DFT results

Within r2SCAN, Au<sub>2</sub>Ag<sub>6</sub>Rh [Immm] is found to have a density of states within about 0.4 eV of the Fermi level of 0.413 states/eV per atom and an energy of mixing from RhAu8 and RhAg8 in the I4/mmm structure of -42.60 meV/atom.
Within mBEEF, the V<sub>O</sub><sup>0</sup> defect (next to 1 Cr and 2 Sc) in CrIrSc<sub>2</sub>O<sub>8</sub> [Cmmm] (24-atom simulation cell) is found to have a density of states within about 0.4 eV of the Fermi level of 0.413 states/eV per atom, a spin polarisation near the Fermi level of 24.15 %, a net spin moment of the cell of 4.926 μB and a largest spin moment on one atom of 2.079 μB.
As substituting for Te (next to 3 Hf) in Hf2TaSe4Te2 [P3m1] (1 in 8) was studied in r2SCAN+D3(BJ), where its density of states within about 0.4 eV of the Fermi level equals 0.319 states/eV per atom.
The P<sub>B</sub> defect in AlB2-type CrB<sub>2</sub> (25% P substitution) was studied in optB88-vdW, where its density of states within about 0.4 eV of the Fermi level equals 0.621 states/eV per atom, its spin polarisation near the Fermi level equals 7.50 %, its net spin moment of the cell equals 2.486 μB and its largest spin moment on one atom equals 1.481 μB.
Within r2SCAN-L, YLi [Cmmm] is found to have a density of states within about 0.4 eV of the Fermi level of 1.197 states/eV per atom.
Within WC, the Zn<sub>In</sub> defect in In<sub>3</sub>Ag<sub>2</sub>RhLa<sub>3</sub> [P31m] (1-in-9 replacement) is found to have a density of states within about 0.4 eV of the Fermi level of 0.892 states/eV per atom.
Within r2SCAN, the La<sub>Ag</sub><sup>0</sup> defect in ZnAg<sub>2</sub>La<sub>5</sub> [I4/mcm] (32-atom simulation cell) is found to have a density of states within about 0.4 eV of the Fermi level of 1.066 states/eV per atom.
FeTeSe [P2/m] was studied in r2SCAN, where its density of states within about 0.4 eV of the Fermi level equals 0.271 states/eV per atom.
Within PBEsol, Os<sub>2</sub>YSi<sub>2</sub> [I4/mmm] is found to have a density of states within about 0.4 eV of the Fermi level of 0.575 states/eV per atom.
The I<sub>Te</sub> defect in WC-type ZrTe (1-in-18 replacement) was studied in PBEsol, where its density of states within about 0.4 eV of the Fermi level equals 0.351 states/eV per atom.
Within r2SCAN, the Pt<sub>Au</sub> defect in Au<sub>2</sub>Pd<sub>9</sub>Mn [P4/mmm] (1-in-8 replacement) is found to have a density of states within about 0.4 eV of the Fermi level of 0.984 states/eV per atom, a spin polarisation near the Fermi level of -15.47 %, a net spin moment of the cell of 26.48 μB and a largest spin moment on one atom of 4.267 μB.
The V<sub>Pd</sub><sup>0</sup> defect (9-fold site) in Pd<sub>2</sub>Si [P4/nmm] (24-atom simulation cell) was studied in r2SCAN, where its density of states within about 0.4 eV of the Fermi level equals 0.203 states/eV per atom.
The P<sub>Si</sub> defect (next to 2 Ge and 2 Si) in Sn<sub>5</sub>Ge<sub>3</sub>Si<sub>4</sub> [Pm] (1-in-8 replacement) was studied in r2SCAN+SOC, where its density of states within about 0.4 eV of the Fermi level equals 0.154 states/eV per atom.
The Lu<sub>Cd</sub> defect in rock-salt CdO (6.25% Lu substitution) was studied in PBEsol, where its density of states within about 0.4 eV of the Fermi level equals 0.039 states/eV per atom.
Within HSE06, the V<sub>Pd</sub><sup>0</sup> defect (next to 11 Cu and 1 Pd) in Cu<sub>13</sub>Pd<sub>3</sub> [Amm2] (32-atom simulation cell) is found to have a density of states within about 0.4 eV of the Fermi level of 0.219 states/eV per atom.
Within WC, the Ga<sub>Ti</sub> defect in Ti<sub>3</sub>Se<sub>4</sub> [P6<sub>3</sub>/m] (16.7% Ga substitution) is found to have a density of states within about 0.4 eV of the Fermi level of 0.655 states/eV per atom.
Within LDA, the Mn<sub>V</sub> defect (next to 1 Al, 7 Cr and 6 V) in AlCr<sub>5</sub>V<sub>6</sub> [C2/m] (1-in-12 replacement) is found to have a density of states within about 0.4 eV of the Fermi level of 0.863 states/eV per atom.
Within PBEsol, the Mn<sub>V</sub> defect (8-fold site) in V<sub>5</sub>CAs<sub>3</sub> [P6<sub>3</sub>/mcm] (1-in-20 replacement) is found to have a density of states within about 0.4 eV of the Fermi level of 0.854 states/eV per atom, a spin polarisation near the Fermi level of 1.53 %, a net spin moment of the cell of 3.098 μB and a largest spin moment on one atom of 2.224 μB.
TaNi2Al5 [I4/mmm] was studied in optB88-vdW, where its density of states within about 0.4 eV of the Fermi level equals 0.308 states/eV per atom.
Within r2SCAN, Cd substituting for Ti in L12 TiPd3 [Pm-3m] (1 in 8) is found to have a density of states within about 0.4 eV of the Fermi level of 0.280 states/eV per atom.
Al<sub>6</sub>Ag [R-3m] was studied in PBEsol, where its density of states within about 0.4 eV of the Fermi level equals 0.343 states/eV per atom.
ThHg3 [P63/mmc] was studied in r2SCAN, where its density of states within about 0.4 eV of the Fermi level equals 0.578 states/eV per atom.
The Al<sub>Ni</sub><sup>0</sup> defect (site 2 of 3) in Al<sub>7</sub>Ni<sub>5</sub>Rh<sub>2</sub> [P2/m] (28-atom simulation cell) was studied in HSE06, where its density of states within about 0.4 eV of the Fermi level equals 0.280 states/eV per atom.
Sc substituting for Nb in Nb3Te4 [P63/m] (8.33% Sc) was studied in PBEsol, where its density of states within about 0.4 eV of the Fermi level equals 0.431 states/eV per atom.
The Pb<sub>Mg</sub> defect in ZnAg<sub>2</sub>Mg [Fm-3m] (1-in-8 replacement) was studied in r2SCAN, where its density of states within about 0.4 eV of the Fermi level equals 0.249 states/eV per atom.
Within PBEsol, the Pd<sub>Ag</sub> defect in AgCr<sub>2</sub>Se<sub>4</sub> [I4<sub>1</sub>/amd] (1-in-4 replacement) is found to have a density of states within about 0.4 eV of the Fermi level of 0.429 states/eV per atom, a spin polarisation near the Fermi level of 53.15 %, a net spin moment of the cell of 20.64 μB and a largest spin moment on one atom of 2.796 μB.
MoNbSe<sub>4</sub> [Cm] was studied in LAK, where its density of states within about 0.4 eV of the Fermi level equals 0.386 states/eV per atom.
The V<sub>Cu</sub><sup>0</sup> defect (site 2 of 3) in Cu<sub>4</sub>Sr<sub>2</sub>GeP<sub>3</sub> [P-4m2] (40-atom simulation cell) was studied in HSEsol, where its density of states within about 0.4 eV of the Fermi level equals 0.265 states/eV per atom.
Within HSEsol, the V<sub>La</sub><sup>0</sup> defect in GaIr<sub>3</sub>La<sub>2</sub> [R-3m] (24-atom simulation cell) is found to have a density of states within about 0.4 eV of the Fermi level of 0.417 states/eV per atom.
The Ru<sub>Fe</sub> defect in Ni<sub>4</sub>CoFe<sub>2</sub> [I4/mmm] (10% Ru substitution) was studied in r2SCAN, where its density of states within about 0.4 eV of the Fermi level equals 0.957 states/eV per atom, its spin polarisation near the Fermi level equals -63.46 %, its net spin moment of the cell equals 47.4 μB and its largest spin moment on one atom equals 2.805 μB.
Within HSEsol, the F<sub>O</sub> defect (site 3 of 3) in InCuO<sub>3</sub> [R3m] (1-in-21 replacement) is found to have a density of states within about 0.4 eV of the Fermi level of 0.141 states/eV per atom.
La substituting for W in WAl5 [P6322] (25% La) was studied in PBEsol, where its density of states within about 0.4 eV of the Fermi level equals 0.323 states/eV per atom.